Computed values

compound  symmetry  system  method  result  experiment
HfZr2  P-62m  -  r²SCAN  Hf 5d orbital occupancy per atom 3.0; hafnium 5d band centre (filled states only, Fermi level at zero) -1.63 eV; Zr 4d orbital occupancy per atom 3.1; zirconium 4d band centre (filled states only, Fermi level at zero) -1.62 eV  -
cubic Ge3N4  I-43d  -  r²SCAN  energy above the convex hull 58 meV/atom; cohesive energy E_c 4.50 eV atom⁻¹; density 5.77 g/cm^3  Ge3N4 (hexagonal): density 5.25 g/cm³ (powder, 298 K)
LaYPd4  Cmcm  -  r²SCAN  ħω_p 2.90 eV; rms Fermi velocity ⟨v_F²⟩^(1/2) 4.77 ×10⁵ m/s; ρ·λ 29.5 ×10⁻¹⁶ Ω m²; minimum plasma frequency 2.53 eV; maximum plasma frequency 3.34 eV; ρλ along the most favorable axis 23.5 ×10⁻¹⁶ Ω m²  -
trigonal AgCdRhCl6  P-31c  -  r²SCAN  CBM effective mass 2.40 m_e  -
orthorhombic CoIr2  Cmcm  -  r²SCAN  largest spin magnetic moment in an atom-centered sphere 1.92 μ_B  -
triclinic Mg13Ga2  P-1  -  r²SCAN  mean Bader basin volume V_Bader of Mg 17.7 Å^3; mean Bader basin volume V_Bader of Ga 49.5 Å^3  -
monoclinic La6SnTe5  C2/m  119Sn Mössbauer spectrum  r2SCAN+rVV10  Sn Mössbauer isomer shift with respect to CaSnO3 or SnO2 1.95 mm/s; QS(Sn) -0.02 mm/s  -
YIr2Ga2  P4/nmm  -  r²SCAN  Y-4d N(E_F) per eV per Y atom 0.47; Ir-5d N(E_F) per eV per Ir atom 0.35; Ga-4s N(E_F) per eV per Ga atom 0.048; Ga-4p N(E_F) per eV per Ga atom 0.30  -